DFT results

With r2SCAN on HSE06 geometries, we obtain for the complex formed by Ge at the Al position and Ca at the Al position in sapphire (Al2O3) (charge +2, spin 1, about C1 symmetry, nucleus: O with 3 Al at 1.86 to 1.93 Å and 1 Ca at 2.14 Å, 2.14 Å from the atom with the most spin) (remark: in a test radical the isotropic part was over 25% off the all-electron value) a ¹⁷O isotropic hyperfine coupling constant of -39.1 MHz and an anisotropic ¹⁷O hyperfine coupling constant b (A∥ = a + 2b) of -31.4 MHz.
Calculations on the band of the umbrella of CH3 bonded to Ga (2 modes per cell) at the reacting site after the step Hf-O-H* + GaMe3 → Hf-O-GaMe2* + CH4 (earlier: HfCl4 binds at O-H and loses Cl as HCl, then H2O replaces the grafted group's Cl with OH, releasing HCl (three times)) on α-cristobalite SiO2(101) with a single-silanol density of 4.9 nm⁻² (1.6 nm² cell) with rev-vdW-DF2 (remark: such values missed their lab check in r2SCAN+rVV10; the product may have lower forms) yield a mean harmonic wavenumber weighted by IR intensity of 1191 cm^-1.
Calculations on oxygen vacancy (V_O) in amorphous indium gallium oxide with In:Ga = 1:5 (180-atom sample no. 3) with HISS + transition-state theory with r2SCAN prefactors (remark: a learned potential made the glass; not checked against measurements; corrected for the glass's own relaxation) yield a log10 of the Arrhenius prefactor of the diffusivity in cm²/s for charge +2 between 100 and 400 °C of -0.8.
Calculations on the reaction SiH3CH3* → CH3* + SiH3* on Si-terminated tetragonal WSi2(112) precovered with 4.8 CH3 per nm² (1.24 nm² cell) with rev-vdW-DF2 (remark: not checked against measurements) yield a reaction energy with each species adsorbed separately of 0.77 eV.
With B2GP-PLYP-D3(BJ)//ωB97X-D3(BJ), we obtain for the gas-phase dissociative electron attachment e⁻ + AsH(OiPr)2 → AsH(OiPr) + OiPr⁻ (remark: not checked against measurements) a 0 K thermochemical threshold energy of 1.43 eV.
With r2SCAN+rVV10//rev-vdW-DF2, we obtain for the reaction cyclo[C(CH)CCCHCH]* → CHCCHCHCC* on Al-terminated D023-ZrAl3(110) (remark: not checked against measurements) a reaction energy with each species adsorbed separately of 0.75 eV.
With rev-vdW-DF2 on r2SCAN+rVV10 geometries, we obtain for the reaction Si-O + NH3 → Si-NH2 + H-O of one molecule with one Si-O bond in BSG oxide with a 4:15 B-to-Si atomic ratio (simulation cell Si30B8O72) (at one 1.61 Å bond picked as typical, with the attacked Si bonded to 4 O, and the leaving O to 2 Si at an angle of 144° to the bond) (remark: not checked against measurements; the glass is a bond-switching model) a relative energy ΔE of the reactant complex (free gas + empty glass = 0) of -0.38 eV.
With LAK on r2SCAN geometries, we obtain for a Zn atom (neighbours O at 1.93, 1.94, 2.21 and 2.34 Å; H at 1.75 Å; nearest metal Ga at 2.85 Å; 1.75 Å from the defect) at an O vacancy holding two H (charge +1; as H2; the missing O was bonded to 2 Ga and 2 Zn; nearest metals Ga at 2.2 Å, Ga at 2.3 Å, Zn at 2.3 Å, Zn at 2.4 Å and Zn at 3.4 Å) in amorphous gallium-zinc oxide (2:1 Ga:Zn) (remark: not checked against measurements; a learned potential made the glass; the isotropic part lacks core polarization; this form is never the stable one in HSE06) an a_iso(⁶⁷Zn) of 177 MHz, a smallest-magnitude ⁶⁷Zn A-tensor principal component of 167 MHz, a ⁶⁷Zn HFC tensor principal value of intermediate magnitude of 172 MHz and a ⁶⁷Zn hyperfine tensor eigenvalue of greatest magnitude of 191 MHz.
With one-shot HSE06 on r2SCAN+rVV10 orbitals and geometries, we obtain for an isolated slab with 8 metal-atom layers built from bulk P42/nmc HfO2 in the (112) orientation (indexed on a 3.6 × 3.6 × 5.2 Å cell, with 2 H2O taken up on each face per 36 Å² cell) (remark: the same calculation in r2SCAN+rVV10 missed its lab check; the bare film is only metastable; it may have no barrier to the lower form; only metastable) a total-energy change on adsorption per H2O added to the pristine slab (negative if stabilizing) of -1.857 eV.
With RPBE, we obtain for GB diffusion of Pd in the Σ5 (310)[001] symmetric tilt GB of fcc Rh (remark: the same calculation in r2SCAN missed its lab check; may depend on the cell's width) a [001] diffusion activation energy, migration plus any defect formation of 1.55 eV, a [1-30] diffusion activation energy, migration plus any defect formation of 1.66 eV, an activation energy difference relative to bulk diffusion, along the easiest direction of -1.76 eV and an activation energy of the triple product sδD_gb minus that of bulk diffusion (easiest direction) of -2.11 eV.
With r2SCAN with HSE06 band edges, we obtain for Pt on Nb's site in B-Nb2O5 in C2/c (remark: a charge may not be stable; a lower state may be missing) a lowest stable charge state of -3 e.
Calculations on a P interstitial in cubic La2O3 in Ia-3 with r2SCAN with HSE06 band edges (remark: a lower state may be missing) yield a zero-phonon line for hole capture in charge state -1 of 2.87 eV, a lattice relaxation energy for hole capture by the -1 charge state of 1.46 eV and a luminescence band width at 300 K for capture of a hole by the defect with charge -1 of 0.69 eV.
With DFT-HSE06, we obtain for the complex formed by Zn at the In position and Zn at the In position in bixbyite In2O3 in Ia-3 (charge -1, spin 1/2, on the In site with 6 O at a mean 2.18 Å and the In site with 6 O at a mean 2.19 Å, about C1 symmetry, nucleus: In with 6 O at 2.15 to 2.26 Å, 4.06 Å from the atom with the most spin) (remark: this charge is never the stable one; the isotropic part lacks core polarization) an A(¹¹⁵In) principal value (smallest in magnitude) of -42.3 MHz, an indium-115 hyperfine tensor eigenvalue with the second-largest absolute value of -44.4 MHz and an A(¹¹⁵In) principal value (largest in magnitude) of -45.3 MHz.
With RPBE on r2SCAN geometries, we obtain for Ga at the Ru position in RuSi in Pm-3m (remark: not checked against measurements; may not be converged with the cell's size) a Ga impurity formation energy, referenced to bulk Ga and bulk Ru of 3.81 eV.
With DFT-HSE06, we obtain for an As vacancy near the interface of pseudomorphic In0.5Ga0.5As on InP(001) (6.6 Å into the In0.5Ga0.5As from interface 1, at a site bonded to 2 Ga + 2 In) (remark: one site in one model) a spin-only total magnetic moment of the supercell, charge state 0 of 1 Bohr magnetons, a shortest In-In distance across the vacancy in charge state 0 of 3.02 angstrom and a largest Hirshfeld-projected spin on any one atom, an Ga atom, charge state 0 of 0.34 Bohr magnetons.
With r2SCAN on HSE06 geometries, we obtain for the complex formed by Ta at the Zr position and Sc at the Zr position in monoclinic ZrO2 in P2_1/c (charge +1, spin 1/2, about C1 symmetry, nucleus: O with 1 Sc at 2.14 Å and 2 Zr at 2.20 to 2.26 Å, with the most spin) an eQV_zz/h at the ¹⁷O nucleus of -12.5 MHz and a net spin within the atom's Voronoi cell of 0.719 electrons.
With RPBE ΔSCF on r2SCAN+rVV10 geometries, we obtain for a C atom (in C6H18N3Ti; bonded to 3 H and N; one of 6 alike) of the adsorbed product of the step Ti(NMe2)4 → Ti(NMe2)3* + NMe2* on Pt(111) (clean surface) (coverage 0.94 per nm²) (remark: its lab check passed, but had no case like this; the program warned about the relaxation's electronic state; the product may have lower forms) a C 1s binding energy (referenced to the Fermi level, calibrated to one measured line) of 285.22 eV.
Calculations on an In atom (bonded to 5 O; 3.70 Å from the defect) at interstitial H (charge -1; as H on metal; nearest metals Zn at 1.6 Å, In at 1.9 Å, In at 2.3 Å, Zn at 3.0 Å and Zn at 3.5 Å) in amorphous mixed oxide of indium, gallium and zinc in the atomic proportions 3:1:1 with DFT-r2SCAN (remark: not checked against measurements; a learned potential made the glass; usually not the lowest form at this charge; without the cell's charged background, about 0.2 eV higher per unit of positive charge; with the core hole its sign may differ) yield an initial-state In 1s core-level binding energy shift relative to the In average in the defect-free film of -0.14 eV and an initial-state In 1s core-level binding energy shift relative to the same atom in the defect-free structure of -0.09 eV.
With RPBE, we obtain for Co/Al(111) (single adatom, 1.5% biaxial tensile strain) (remark: not checked against measurements; a lower route may have been missed; the adatom is metastable, as it's lower once it enters or rearranges the surface; functionals disagree on its spin) an adatom migration barrier for hopping in the most favorable direction of 0.329 eV and an activation energy for adatom exchange with a surface atom of 0.004 eV.
Calculations on a surface Mo atom (bonded to 10 Mo, and to Hf of the adsorbate; level with the adsorbate-free surface's top heavy atom; one of 2 alike) beside intact adsorbed HfCp(NMe2)3 on Mo(110) (clean surface) (coverage 0.89 per nm²) with PBEsol ΔSCF on r2SCAN+rVV10 geometries (remark: its lab check passed, but had no case like this; partly dissociated, with a bond stretched by over 18%) yield a Mo 3d5/2 binding energy (referenced to the Fermi level, calibrated to one measured line) of 227.50 eV and a Mo 3d5/2 binding energy shift relative to the substrate peak of -0.40 eV.
Calculations on the band of the N-H stretch of NH bonded to two Si (2 modes per cell) on amorphous Si3N4 with 4.3 F and 4.3 NH per nm² (1.2 nm² cell) with r2SCAN+rVV10 (remark: such values missed their lab check in r2SCAN+rVV10; one small patch, and a learned potential made the glass) yield a harmonic frequency ω of the band's lowest-frequency mode of 3563 cm^-1 and a harmonic wave number of the uppermost mode in the band of 3588 cm^-1.
With DFT-PBEsol, we obtain for layered hexagonal (held flat) AlN with O on 6.25% of anion sites and compensating vacancies on 2.08% of cation sites (clamped to the wurtzite phase's (0001) plane at +1% biaxial strain, Al47N45O3 cell) (remark: not checked against measurements) a relative energy with respect to the wurtzite film of 294.4 meV per formula unit.
With B3LYP-D4/C-PCM with 12 explicit outer waters, we obtain for the aqueous species PdI(H2O)3⁺ (square planar, singlet) a ⟨d(Pd–I)⟩ of 2.623 angstrom, a mean palladium–oxygen distance for inner-sphere water ligands of 2.069 angstrom, a number of H-bonds donated by the solute to the outer waters of 6 and a H-bond count with outer waters (solute as acceptor) of 4.
With PBEsol (partly with r2SCAN force constants) + T-matrix and Boltzmann transport, we obtain for a Ni interstitial in 3C-SiC (charge +1, 1 unpaired electron, no free-carrier scattering, 1e20 defects/cm³) (remark: the same calculation in r2SCAN missed its lab check on dopants that give free carriers; the defect's scattering is probably a little low; leaves out scattering by the defect's spin or reorientation; sensitive to a small gap between the defect's levels) a mean defect scattering rate of 2 THz phonons of 0.90 ns⁻¹, a mean defect scattering rate of 3 THz phonons of 100 ns⁻¹, a mean defect scattering rate of 4 THz phonons of 200 ns⁻¹, a mean defect scattering rate of 6 THz phonons of 58 ns⁻¹, a mean defect scattering rate of 8 THz phonons of 87 ns⁻¹ and a mean defect scattering rate of 12 THz phonons of 93 ns⁻¹.
Calculations on a Ga atom (bonded to 4 O; 3.51 Å from the defect) at an O vacancy (charge +2; the missing O was bonded to 2 In and 2 Ga; nearest metals Ga at 2.2 Å, In at 2.4 Å, In at 2.5 Å, Ga at 3.0 Å and Ga at 3.3 Å) in amorphous mixed oxide of indium, gallium and zinc in the atomic proportions 2:3:1 with LAK on r2SCAN geometries (remark: such values missed their lab check; a learned potential made the glass) yield a gallium-71 quadrupolar coupling C_Q of 22.5 MHz.
Calculations on Mg migration by the vacancy mechanism in ScAl in Pm-3m (on Sc's site, paired with a vacancy of Sc) with RPBE on r2SCAN geometries (remark: not checked against measurements) yield a solute–vacancy binding energy (positive = attractive) of 0.05 eV.
Calculations on an O atom (bonded to 2 Ga and 2 Zn; 3.73 Å from the defect) at an O vacancy (charge 0; the missing O was bonded to 1 In, 1 Ga and 2 Zn; nearest metals Zn at 1.6 Å, Zn at 1.7 Å, In at 2.2 Å, Ga at 2.4 Å and Zn at 2.8 Å) in amorphous mixed oxide of indium, gallium and zinc in the atomic proportions 1:3:6 with DFT-r2SCAN (remark: not checked against measurements; a learned potential made the glass; with the core hole its sign may differ) yield an initial-state O 1s core-level binding energy shift relative to the O average in the defect-free film of 0.31 eV and an initial-state O 1s core-level binding energy shift relative to the same atom in the defect-free structure of -0.18 eV.
With LAK on r2SCAN geometries, we obtain for an O atom (neighbours Ga at 1.84 Å (which has 4 O), Zn at 1.92 Å (3 O), Zn at 1.93 Å (4 O); 2.74 Å from the defect) at an O vacancy with one H 2.1 Å away (charge 0; as H on metal; the missing O was bonded to 1 Ga and 3 Zn; the metals nearest to the vacant site are Ga at 1.7 Å, Zn at 2.1 Å, Zn at 2.4 Å, Zn at 2.4 Å and Zn at 3.3 Å) in amorphous gallium-zinc oxide (1:2 Ga:Zn) (remark: not checked against measurements; a learned potential made the glass; it may ionize in a larger cell; this form is never the stable one in HSE06) a Fermi contact coupling A_iso of ¹⁷O of -116 MHz, a principal ¹⁷O hyperfine coupling constant of smallest magnitude of -107 MHz, a ¹⁷O hyperfine tensor eigenvalue of second-largest magnitude of -108 MHz and an oxygen-17 principal hyperfine parameter A of largest magnitude of -133 MHz.
Calculations on an O atom (bonded to 3 In and 1 Zn; 3.80 Å from the defect) at an O vacancy (charge +2; the missing O was bonded to 1 In and 2 Zn; nearest metals Zn at 2.0 Å, Zn at 2.1 Å, In at 2.3 Å, Zn at 3.2 Å and In at 3.6 Å) in amorphous indium-zinc oxide (5:1 In:Zn) with DFT-r2SCAN (remark: such values missed their lab check; a learned potential made the glass) yield a ¹⁷O C_Q of -1.65 MHz and an EFG tensor asymmetry of 0.62.
Calculations on a hydroxyl's O at interstitial H (charge +1) in amorphous In-Ga-Zn oxide (In:Ga:Zn = 5:1:6) with HSE06 on r2SCAN geometries (remark: such values missed their lab check; a learned potential made the glass; some sites aren't minima in HSE06; some sites include a lasting rearrangement of the glass) yield an average magnitude of C_Q = e²qQ/h for ¹⁷O across 30 sites of 5.34 MHz, a min abs(C_Q) of ¹⁷O over 30 sites of 3.18 MHz, a highest absolute value of C_Q(¹⁷O) across 30 sites of 7.05 MHz, a standard deviation (1σ) of the magnitude of the ¹⁷O quadrupolar coupling constant C_Q over 30 sites of 1.13 MHz, a mean absolute ¹⁷O NQCC (C_Q) for the 11 sites with a first coordination shell of 2 In and 1 Zn of 5.25 MHz and a mean abs(C_Q) of ¹⁷O over 7 sites coordinated by 3 In of 5.57 MHz.
Calculations on Cr on Ga's site in zinc-blende GaAs in F-43m (charge -1, spin 2, about Cs symmetry, nucleus: Ga with 4 As at 2.41 to 2.46 Å, 4.07 Å from the atom with the most spin) with DFT-HSE06 (remark: the isotropic part lacks core polarization) yield a principal value of A(⁶⁹Ga) closest to zero of 31.0 MHz, an intermediate-magnitude principal value of the ⁶⁹Ga hyperfine tensor of 31.0 MHz and a gallium-69 hyperfine parameter along the principal axis of strongest coupling of 33.5 MHz.
Calculations on a short-circuited TiN(111)/Hf0.5Zr0.5O2(001)/TiN(111) capacitor with a polar Pca2_1 film and N-terminated electrodes (10 cation planes thick, ordered alloy, rock-salt TiN strained to fit the film, abrupt single-domain model, polarization counted from cubic fluorite) with LDA on r2SCAN+rVV10 geometries (remark: the same calculation in r2SCAN+rVV10 missed its lab check; an electrode reconstructed; includes any change in the interface's bonding) yield a ΔΦB for electrons (P away from electrode − P toward electrode) of -1.52 eV.